Simulation summary

| Compound | Space group | Case | Theory | Result |
|---|---|---|---|---|
| CdAl4As4S | R3m | -1% biaxial strain in the (10-10) plane | r2SCAN | strain energy E_s 2.114 meV/atom; direction-averaged in-plane stress σ_ip (positive for tension) -1.469 GPa |
| ordered In0.2Ga0.8P0.4As0.6 | R3m | (0001) in-plane biaxial strain of +2.4% | MACE-MPA-0 (machine-learned potential) | strain energy E_s 11.47 meV/atom; direction-averaged in-plane stress σ_ip (positive for tension) 3.094 GPa |
| 2H beta-gallium monoselenide | - | -1.5% axial strain in the [1-100] direction | r²SCAN+D3(BJ) | strain energy E_s 1.674 meV/atom; axial stress under uniaxial loading (tensile positive) -1.462 GPa |
| GaBNSb | P3m1 | +3.6% biaxial strain in the (0001) plane | PET-OMat-S (machine-learned potential) | strain energy E_s 27.53 meV/atom; direction-averaged in-plane stress σ_ip (positive for tension) 7.244 GPa |